Calculated properties

r²SCAN+rVV10 predicts that Re3SiAs6 (R-3m) has a rigidity modulus of 127 GPa and an elastic modulus (E) of 310 GPa.
r2SCAN gives Ti₂Cu₅In (P4/mmm, No. 123) a rigidity modulus of 57 GPa and an elastic modulus (E) of 151 GPa.
PBE predicts that TmPt₂Cd (Fm-3m, No. 225) has a rigidity modulus of 18 GPa and an elastic modulus (E) of 51 GPa.
PBE gives HoB₂C (Pbam, No. 55) a rigidity modulus of 145 GPa and an elastic modulus (E) of 344 GPa.
r2SCAN gives EuRhSb (Pnma, No. 62) a rigidity modulus of 36 GPa and an elastic modulus (E) of 95 GPa.
r2SCAN predicts that LaIr₃B₂ (P6/mmm, No. 191) (no spin) has a rigidity modulus of 115 GPa and an elastic modulus (E) of 299 GPa.
r2SCAN gives MnBeB (Pnma, No. 62) a rigidity modulus of 184 GPa and an elastic modulus (E) of 416 GPa.
PBE predicts that EuNi2P2 (I4/mmm) has a rigidity modulus of 74 GPa and an elastic modulus (E) of 182 GPa.
PBE predicts that Pd₆Ga₂Si (P-62m, No. 189) has a rigidity modulus of 34.9 GPa and an elastic modulus (E) of 97 GPa.
r²SCAN+U gives BeMnAl₂O₆ (P2₁, No. 4) a rigidity modulus of 150 GPa and an elastic modulus (E) of 370 GPa.
r²SCAN+rVV10 predicts that BaBiO₂I (Cmcm, No. 63) has a rigidity modulus of 21 GPa and an elastic modulus (E) of 54 GPa.
r2SCAN gives Ni₃B (Pnma, No. 62) a rigidity modulus of 89 GPa and an elastic modulus (E) of 240 GPa.